| compound | space group | case | method | remark | result |
|---|---|---|---|---|---|
| two-atom system of uncharged Zn and Sn in free space | - | lowest electronic state found, head-on collision, vs. center-of-mass energy | scalar-relativistic ωB97M-V | not checked against measurements | distance of closest approach at 1 eV 2.066 Å; distance of closest approach at 3 eV 1.892 Å; distance of closest approach at 10 eV 1.639 Å; distance of closest approach at 30 eV 1.384 Å; distance of closest approach at 100 eV 1.113 Å; distance of closest approach at 300 eV 0.879 Å |
| free-standing (1̄01) slab of monoclinic (P21/c) HfO₂ with 8 cation layers | - | p(1×2) cell, clean slab | r2SCAN+rVV10 | not checked against measurements | average bond distance in metal layer 1 counting inward from the surface (mean of top and bottom) 2.061 Å; average bond distance in metal layer 2 counting inward from the surface (mean of top and bottom) 2.122 Å; average bond distance in metal layer 3 counting inward from the surface (mean of top and bottom) 2.130 Å; average bond distance in metal layer 4 counting inward from the surface (mean of top and bottom) 2.126 Å |
| HfO₂ on the In-terminated InAs(001) surface | - | In atom (bonded to 3 O at 2.18 to 2.21 Å and 2 As at 2.69 to 2.76 Å; 0.3 Å into the InAs from the interface) in a stack | r2SCAN ΔSCF on HSE06 geometries | atoms' shifts narrowly missed their lab check; one small model of the interface | EB − ⟨EB⟩ for In 3d (average taken inside the InAs) 0.05 eV |
| one N atom replacing one O atom in a-In₂O₃ | - | O site initially coordinated by four In (2.12, 2.15, 2.17, 2.47 Å), Fermi level at the CBM, chemical potentials from ½N₂ and ½O₂ | HISS | a learned potential made the glass; not checked against measurements, and a related check on crystals missed; one site in one model; includes a lasting rearrangement of the glass | formation energy in charge state +1 5.10 eV |
| Cl-covered Ru(0001) (6.0 Cl atoms per nm² on the terrace) | - | etch step *RuCl3 + *Cl → RuCl4(g) (the Ru is an adatom, and takes Cl from the terrace), cell area 1.01 nm² | RPBE//r2SCAN+rVV10 | not checked against measurements | E_rxn to the adsorbed product state -0.36 eV |
| gaseous CrOF | - | name: fluorooxochromium | ωB97M-V//ωB97X-D3(BJ) | not checked against measurements | ionization energy (adiabatic) 9.39 eV; vertical electron affinity (VEA) 1.31 eV; adiabatic electron affinity (EA_a) 1.59 eV; anion VDE 1.84 eV |
| gaseous CuMe2 | - | name: dimethylcopper | PBE0-D3(BJ)//ωB97X-D3(BJ) | not checked against measurements | vertical ionization potential 8.45 eV; adiabatic ionisation energy to the rearranged cation 6.51 eV |
| hexagonal Ti₅Si₃ | - | - | LAK | not checked against measurements | total Fermi surface area, summed over both spins 13.8 Å⁻²; average Fermi velocity 2.98 ×10⁵ m/s; g(EF), electronic density of states per atom at the Fermi level 0.462 states/(eV atom) |
| Cl-covered Cu(100) at a coverage of 11.8 Cl atoms/nm², starting from the clean surface | - | reaction HCl(g) → Cl(surface) + 1/2 H2(g), cell area 1.01 nm² | rev-vdW-DF2//r2SCAN+rVV10 | r2SCAN+rVV10 missed its lab check; a rebuilt layer, which a real surface needn't reach | mean ΔE_rxn from zero up to this coverage -0.73 eV |
| InGaZnO4 | P2/m | Mg on Zn's site next to Zn on Ga's site, Ga and Zn ordered in rows, charge 0, spin 1/2, about C1 symmetry, nucleus: Mg with 5 O at 1.96 to 2.10 Å, part of the defect, 2.04 Å from the atom with the most spin | DD-PBE0 on HSE06 geometries | - | magnesium-25 quadrupole coupling constant eQV_zz/h 8.88 MHz; spin-up minus spin-down electron count in the atom's Voronoi cell -0.006 electrons |
| LaF₃ (0001) surface | - | reaction La(CH3)* + F* + CH4(g) → La(CH3)2* + HF(g) at a top La atom (originally bonded to 9 F), cell area 1.33 nm² | rev-vdW-DF2//r2SCAN+rVV10 | not checked against measurements | reaction energy of ligand uptake 2.98 eV |
| InMe3 adsorbed on bare α-quartz SiO2(0001), closed by siloxane bridges | - | intact molecule, surface coverage 0.70 nm^-2 | rev-vdW-DF2//r2SCAN+rVV10 | not checked against measurements | adsorption energy E_ads (negative = exothermic) -0.44 eV |
| GaMe3 adsorbed on Si0.5Ge0.5(100)-(2×1), with one H on each dimer atom | - | coverage 0.82 per nm², reacted: split into GaC2H6 (on Ge) and CH3 (on Si), 1 Ga-C bond opened | rev-vdW-DF2//r2SCAN+rVV10 | not checked against measurements; one random arrangement of the alloy; other products may be lower | adsorption energy with surface reaction, referenced to the gas-phase molecule (exothermic negative) -0.77 eV |
| reaction Cu(CH₃N(CH₃)CH₂CH(CH₂)O)* → Cu* + CH₃N(CH₃)CH₂CH(CH₂)O* on Al-terminated θ-CuAl₂(001) | - | - | rev-vdW-DF2 | this method puts whole depositions too far uphill; the surface itself rearranges | reaction energy for separately adsorbed reactants and products -0.09 eV |
| gaseous TaCl4(OiPr) | - | - | PBE0-D3(BJ) | - | dipole moment 4.17 D; E(HOMO) -8.57 eV; calculated HOMO-LUMO separation 5.44 eV; ZPVE 271.7 kJ mol⁻¹; standard entropy S° at 298 K 499 J/(mol K); harmonic wavenumber of the most intense infrared absorption 1058 cm⁻¹ |
| a-InGaZnO (In:Ga:Zn = 1:3:6) | - | O atom (bonded to 1 Ga and 3 Zn; 2.85 Å from the defect) at an O vacancy (charge 0; the missing O was bonded to 1 In, 2 Ga and 1 Zn; nearest metals Ga at 1.7 Å, Ga at 1.7 Å, Zn at 1.8 Å, In at 2.7 Å and Ga at 3.2 Å) | HSE06 on r2SCAN geometries | such values missed their lab check; a learned potential made the glass | ¹⁷O quadrupolar coupling constant C_Q -2.98 MHz |